PbBi2CuO5 [P-4]
functional: r2SCAN+rVV10
remark: the magnetic order is undecided
magnetic moment: 0.00 μB per atom

MnInAs [P4/nmm]
functional: DFT (PBE)
magnetic moment: 0.00 μB per atom

SnBr2 [C2/c]
functional: DFT (r2SCAN)
magnetic moment: 0.00 μB per atom

YCuPb [P6_3mc]
functional: DFT (PBE)
magnetic moment: 0.00 μB per atom